(111) GaTa surface in #63; DFT-r2SCAN; workfunction 4.77 eV
ZnCu₂GeTe₃Se in #8; HSE06 with spin-orbit coupling where it matters, averaged at 300 K, over all directions; direction-averaged hole mass from HSE06 0.36 m_0
elpasolite-type N₂H₈NaGaF₆; r²SCAN+rVV10; average volume per atom 8.3 Å3/atom
Hf4BN2 in C2/m, (20-1) surface; DFT-r2SCAN; workfunction 3.41 eV
orthorhombic perovskite GaLaO₃; HSEsol; ΔHf -2.91 eV per atom
(010) In₂Te₂Se surface in #9; band alignment in G0W0 (on r²SCAN's bands); ionization energy (G0W0) 6.24 eV; depth of the G0W0 conduction band minimum below the vacuum level at the most stable surface 4.33 eV
Sr2Pd10H in Cmm2, (110) surface, slab: large; RPBE; E_ads of CO (RPBE) -1.67 eV; E_ads of HCOO (RPBE) -2.24 eV; E_ads(CO) − E_ads(HCOO) (RPBE) 0.57 eV
TiW31 in Fm-3m, dilute Ti solute; DFT-r2SCAN; solution energy E_sol of the solute -0.77 eV; enthalpy of solution of the dopant at saturation -0.10 eV; ΔV per solute atom -0.5 Å³; vacancy–solute binding energy Eb -0.13 eV
MgZn4Te5 in I-4, (312) surface; DD-RSH-CAM, as a correction to r²SCAN; ionisation potential of the most stable crystal face calculated with DD-RSH-CAM 6.06 eV; E_vac − E_CBM (DD-RSH-CAM) 3.18 eV
Zr₄CN₃ in #166; DFT-r2SCAN; compression modulus 253 GPa
Bi₃Ca₇N₂ in #65; DFT-r2SCAN; elongation ratio of the Wulff shape 1.11; Wulff shape flatness 3.102; area fraction of the dominant facet family in the Wulff shape 63 %; surface energy weighted by Wulff facet area fractions 0.45 J m-2; formation energy E_f of 5 nm NPs -0.990 eV per atom; ECS sphericity 0.72
Co₂Fe₈Si in #12; DFT-r2SCAN; ΔHf -0.12 eV per atom
Ta2NbPt3 in Pmma; DFT-r2SCAN; compression modulus 260 GPa
Rh₂Y₅Te₂ in #64; DFT-r2SCAN (remark: the magnetic order is undecided); highest magnetic moment on any atom 0.07 μ_B; saturation magnetic polarisation Js 0.05 T; magnitude of the spin polarization at the Fermi level 22 %
AgHf12Sn3O32 in P1; DFT-r2SCAN (remark: the magnetic order is undecided); magnetic moment per atom 0.02 Bohr magnetons per atom
HoK₂F₅ in #62; DFT-PBEsol; ΔE(f → empty bands) in the Hubbard-I limit 8.1 eV
Zr₅C₃N₂ in #166, F at an interstitial site (Fᵢ); DFT-r2SCAN; E_bind (single F interstitial) 0.80 eV; volume occupied by a single inserted F atom 11.1 Å³; ΔM_tot of the cell on adding one F atom 0.00 μ_B
ordered Pt₃Cd₀.₅Zn₁.₅ in #11; DFT-r2SCAN; ΔHf -0.47 eV per atom
Ti₆BAs₂ in #189; DFT-r2SCAN; magnetic moment per atom 0.00 Bohr magnetons per atom
SnSi3 in P-4m2; r²SCAN+rVV10; compression modulus 80 GPa
(100) AuCo₁₄ surface in #136; DFT-r2SCAN; surface formation energy 2.03 J m-2
HfCa₄N₄ in #2; DFT-HSE06; theoretical direct band gap 2.30 eV
Sm5In2Te2 in Cmce, (100) surface; r²SCAN+rVV10; surface formation energy 0.63 J m-2
MoSCl in #216; r²SCAN+rVV10; ΔHf -1.14 eV per atom